compound, symmetry, theory, remark, "speed of sound (shear waves, polycrystal) [km/s]", Debye temperature ΘD from the average sound velocity [K]
Ag3Cu, Pmm2, HSE06, -, 1.696, 223.5
Be2CdSSe2, Cmc2_1, PBEsol, -, 2.814, 350.4
ordered Mg0.25Cd0.25Zn0.5O, Amm2, PBEsol, -, 2.307, 326.9
BaLaZnIn3, P3m1, HSE06, -, 2.142, 225.9
Mg2RuInGa2, C2/m, PBEsol, -, 2.799, 355.4
YTiB4, Pmmm, PET-OMAD-S (machine-learned potential), -, 5.906, 894.5
AgSr2LaSe4, P2/m, PBEsol, -, 2.011, 221.7
La2In2Si3Ge, P3m1, MACE-MPA-0 (machine-learned potential), -, 2.103, 242.9
ordered Ga0.8Al0.2P, Imm2, PBEsol, -, 3.681, 446.9
K5H4F, Immm, PBEsol, -, 2.679, 318.9
Ba4CuAuO4Cl2, C2/m, HISS, -, 1.782, 203.0
Nb2Fe3Co, R-3m, PBEsol, -, 3.609, 517.5
ordered Ga0.2Al0.8As0.6P0.4, R3m, PBEsol, -, 3.476, 412.0
AlB4N5, I-4, BEEF-vdW, -, 8.813, 1525
Ba6Te2S3Se, C2, PBEsol, -, 2.119, 213.2
LaHgHfAs3, P2_1/m, PBEsol, -, 2.050, 241.6
ordered Sr0.5Ca0.5AlSiO4F, C2, PBEsol, -, 4.240, 630.5
Ni9Ga2Ge, P-3m1, PET-OMat-S (machine-learned potential), -, 2.954, 437.2
ordered Cs0.5Rb0.5K2TeH, I4/mmm, LDA, -, 1.902, 201.9
ordered Sr0.5Ca0.5PbTe0.5SeS0.5, Pm, PET-OMat-S (machine-learned potential), -, 2.030, 215.3
B2NP, P-4m2, HSE06, -, 8.345, 1337
NaSr2AcSe4, P2/m, PBEsol, -, 2.224, 237.5
Mg2AsN3, Cmc2_1, PBEsol, -, 4.302, 622.6
Co3CuAl2, P4mm, HSE06, doubtful: it relaxed to a cell whose proportions differ from the given one's by over 8%, 3.167, 449.6